Computed values

With rev-vdW-DF2, we obtain for O2 adsorbed on the Ru(10-15) surface with 1.8 preadsorbed acetylacetonate ligands per nm² (1.69 nm² cell, acac: acetylacetonate) (remark: an adsorbed state may be short-lived; only a state on top of the layer, and a chemisorbed one may have been missed; it may split as it lands) an intramolecular O–O bond length of the adsorbed species of 1.24 Å.